Formula & System & Theory & Remark & ¹⁷O quadrupolar coupling constant C_Q [MHz] \\
\hline
amorphous InGaZnO₄ (a-InGaZnO₄) & O atom (bonded to 2 In, 1 Ga and 1 Zn at 2.09 to 2.18 Å), quenched sample no. 2, free of defects & LAK on r2SCAN geometries & such values missed their lab check; a learned potential made the glass & -2.16 \\